reaction Rh(EtCp)(cod)* → Rh(EtCp)* + cod* on Rh(211) precovered with 7.9 NH per nm², 1.78 nm² cell, cod: 1,5-cyclooctadiene by RPBE//rev-vdW-DF2 (remark: DFT didn't follow the whole path) -> transition-state energy referenced to the vapor-phase reactant 3.07 eV
loss of one H atom from adsorbed H₂O to the Mo(110) surface, leaving OH* and H*, at a CH₂CHCHCH₂ precoverage of 1.8 per nm², 1.12 nm² cell by RPBE//rev-vdW-DF2 (remark: the layer has a lower arrangement that the search missed; any barrier to entering the layer is left out) -> transition-state energy referenced to the vapor-phase reactant 0.34 eV